Calculated properties

Calculations on Tl2CaUTe4 (P2/m, #10) with r2SCAN+rVV10 yield a mean Bader charge (Tl) of 0.49 e, a mean Bader charge (Ca) of 1.46 e, a mean Bader charge (U) of 1.75 e and a mean Bader charge (Te) of -1.04 e.
Calculations on Fe2HBr8 (C2/m, #12) with r2SCAN+U+rVV10 yield a mean Bader charge (Fe) of 1.39 e, a mean Bader charge (H) of 0.28 e and a mean Bader charge (Br) of -0.38 e.
With r2SCAN+rVV10, we obtain for Cd2SnAs4 (Pnma) a mean Bader charge (Cd) of 0.57 e, a mean Bader charge (Sn) of 0.75 e and a mean Bader charge (As) of -0.47 e.
With DFT (r2SCAN), we obtain for Ti3NbNi12 (P4/mmm, #123) a mean Bader charge (Ti) of 1.47 e, a mean Bader charge (Nb) of 1.24 e and a mean Bader charge (Ni) of -0.47 e.
Calculations on Sc3Au2Ga3 (Cmcm, #63) with DFT (r2SCAN) yield a mean Bader charge (Sc) of 1.59 e, a mean Bader charge (Au) of -1.64 e and a mean Bader charge (Ga) of -0.49 e.
Calculations on RbTaCl6 (R-3m, #166) with r2SCAN+rVV10 yield a mean Bader charge (Rb) of 0.90 e, a mean Bader charge (Ta) of 2.63 e and a mean Bader charge (Cl) of -0.59 e.
Calculations on Na2Si3O7 (P21/c) with DFT (r2SCAN) yield a mean Bader charge (Na) of 0.90 e, a mean Bader charge (Si) of 3.34 e and a mean Bader charge (O) of -1.69 e.
Calculations on La4Cu (I4/m, #87) with DFT (r2SCAN) yield a mean Bader charge (La) of 0.38 e and a mean Bader charge (Cu) of -1.52 e.
Calculations on Cd5GeBr12 (C2/m) with r2SCAN+rVV10 yield a mean Bader charge (Cd) of 1.08 e, a mean Bader charge (Ge) of 1.00 e and a mean Bader charge (Br) of -0.53 e.
Calculations on LaYMg6 (R-3m) with DFT (r2SCAN) yield a mean Bader charge (La) of 0.52 e, a mean Bader charge (Y) of 0.90 e and a mean Bader charge (Mg) of -0.24 e.
With DFT (r2SCAN), we obtain for CaLaPd2P2 (P6_3/mmc, #194) a mean Bader charge (Ca) of 1.45 e, a mean Bader charge (La) of 1.68 e, a mean Bader charge (Pd) of -0.59 e and a mean Bader charge (P) of -0.98 e.
Calculations on Y3Mg3Rh2Ga (P-62m) with DFT (r2SCAN) yield a mean Bader charge (Y) of 1.55 e, a mean Bader charge (Mg) of 1.39 e, a mean Bader charge (Rh) of -2.90 e and a mean Bader charge (Ga) of -3.01 e.